optB86b-vdW run on LiZnPS₄ (I-4) finished: magnetic moment per atom = 0.00 μB/atom
r2SCAN+rVV10 run on α-Pb₃V₂O₈ finished: mass per unit volume = 7.36 g/cc, cohesion energy = 5.34 eV/atom
DD-r2SCANH with spin-orbit coupling run on Cs₂LiPS₄ (Fddd) finished: calculated energy band gap = 5.23 eV
r2SCAN+rVV10, averaged at 300 K run on CdSb2O4 (C2/m) finished: mean hole effective mass m_h* = 1.21 m_0
DFT (r2SCAN) run on LiLa₂Ru (Fm-3m) finished: mass per unit volume = 6.65 g/cc, energy above the convex hull of competing phases = 128 meV per atom, cohesion energy = 4.05 eV/atom, electronic density of states at the Fermi level N(E_F) = 0.62 per eV per atom
an independent-particle absorption spectrum (r2SCAN, shifted to HSE06's gap) run on Li₂BAsO₄ (Cc), gap: HSE06, wavelength: 589, thickness: 500 finished: Abbe number = 39.8
DFT (r2SCAN) run on NaSbO3 (P2/m) finished: highest Γ-point phonon frequency without LO–TO splitting = 830 1/cm
DFT (r2SCAN) run on FeTe₂ (Pa-3) finished: shear elastic modulus = 37 GPa, Young's modulus E = 83 GPa
DFT (PBEsol) run on CsInF₄ (Amm2) finished: highest effective piezoelectric constant e_33 along any direction = 0.17 C/m2, maximum longitudinal thickness-mode coupling k_t² = 0.8 %
DFT (r2SCAN) run on hexagonal ZrRuAs finished: formation energy from the elements = -0.94 eV/atom
r2SCAN+rVV10 run on CsSnIBr2 (P4/mbm) finished: larger of the average electron and hole effective masses = 0.13 m_0
DFT (r2SCAN) run on Ba₂NiSe (Cmcm) finished: mass per unit volume = 4.94 g/cc, cohesion energy = 3.91 eV/atom, electronic density of states at the Fermi level N(E_F) = 0.473 per eV per atom